DFT results

Crystal	Symmetry	System	Method	Result
RbNa2TcO4 (rubidium sodium technetium oxide)	#82	-	hybrid DFT (HSE06)	density ρ 3.550 g/cm^3; ⟨d_NN⟩ 2.062 Å; lattice constant a 5.614 Å; cell parameter along the c axis 8.709 Å; average nearest-neighbor distance at the 4-coordinate Tc site 1.796 Å
Mg4Zn3O7 (magnesium zinc oxide)	#160	-4.5% biaxial strain in the (11-20) plane	DFT (r2SCAN)	cell parameter along the c axis 48.95 Å; density ρ 5.391 g/cm^3; ⟨d_NN⟩ 2.016 Å; shortest bond length from O to its first coordination sphere 2.006 Å; first-shell O bond distance (max.) 2.132 Å; out-of-plane strain ε_⊥ for the (11-20) orientation 3.252 %